Simulation summary

## ZrP2O7 [R-3]
vdW-DF3-opt2 results
highest zone-centre vibrational wavenumber excluding the longitudinal-optical (LO) shift: 1143 cm^-1
Raman shift of the strongest line from 700 to 1400 cm⁻¹: 1052 cm^-1

## SrIn₃Ge [I4mm]
r²SCAN results
highest zone-centre vibrational wavenumber excluding the longitudinal-optical (LO) shift: 199 cm^-1
minimum optical vibrational frequency: 31 cm^-1
Sr vibrational wavenumber (in phase with its own images): 62 cm^-1

## SnBr₂ [Pnma]
r2SCAN+rVV10 results
highest zone-centre vibrational wavenumber excluding the longitudinal-optical (LO) shift: 179 cm^-1
wavenumber of the most intense Raman band: 145 cm^-1
Raman scattering efficiency of the strongest peak above 50 cm⁻¹: 2356.9 10⁻⁹ per cm and steradian
Raman efficiency summed over all non-longitudinal modes above 50 cm⁻¹: 5907.6 10⁻⁹ per cm and steradian
area fraction of the most intense Raman band among all bands above 50 cm⁻¹ (excluding longitudinal modes): 40 %

## elpasolite Cs₂LiLaCl₆
r2SCAN+rVV10 results
highest zone-centre vibrational wavenumber excluding the longitudinal-optical (LO) shift: 284 cm^-1
Raman shift of the strongest line from 120 to 400 cm⁻¹: 124 cm^-1
scattering efficiency S of the strongest band at Raman shifts from 120 to 400 cm⁻¹: 134.1 10⁻⁹ per cm and steradian
Raman efficiency summed over all non-longitudinal modes between 120 and 400 cm⁻¹: 190.8 10⁻⁹ per cm and steradian
peak area of the strongest Raman mode in the 120–400 cm⁻¹ region normalized to the area of the entire spectrum: 70 %

## KAl(CN₂)₂ [I4₁/acd]
r²SCAN results
highest zone-centre vibrational wavenumber excluding the longitudinal-optical (LO) shift: 2295 cm^-1
scattering efficiency S of the strongest band at Raman shifts from 120 to 400 cm⁻¹: 76.1 10⁻⁹ per cm and steradian
Raman efficiency summed over all non-longitudinal modes between 120 and 400 cm⁻¹: 260.0 10⁻⁹ per cm and steradian
peak area of the strongest Raman mode in the 120–400 cm⁻¹ region normalized to the area of the entire spectrum: 20 %

## TiPdB [Cmcm]
r²SCAN results
highest zone-centre vibrational wavenumber excluding the longitudinal-optical (LO) shift: 865 cm^-1
minimum optical vibrational frequency: 126 cm^-1
rms vibrational wavenumber: 377 cm^-1

## CsCa(N₃)Cl₂ [P2/m]
r2SCAN+rVV10 results
highest zone-centre vibrational wavenumber excluding the longitudinal-optical (LO) shift: 2147 cm^-1
Raman shift of the strongest line from 120 to 400 cm⁻¹: 135 cm^-1
scattering efficiency S of the strongest band at Raman shifts from 120 to 400 cm⁻¹: 237.7 10⁻⁹ per cm and steradian
Raman efficiency summed over all non-longitudinal modes between 120 and 400 cm⁻¹: 350.9 10⁻⁹ per cm and steradian
peak area of the strongest Raman mode in the 120–400 cm⁻¹ region normalized to the area of the entire spectrum: 60 %

## MgGa2Br8 [P-1]
r2SCAN+rVV10 results
highest zone-centre vibrational wavenumber excluding the longitudinal-optical (LO) shift: 307 cm^-1
wavenumber of the most intense Raman band: 204 cm^-1
Raman scattering efficiency of the strongest peak above 50 cm⁻¹: 372.9 10⁻⁹ per cm and steradian
Raman efficiency summed over all non-longitudinal modes above 50 cm⁻¹: 973.7 10⁻⁹ per cm and steradian
area fraction of the most intense Raman band among all bands above 50 cm⁻¹ (excluding longitudinal modes): 38 %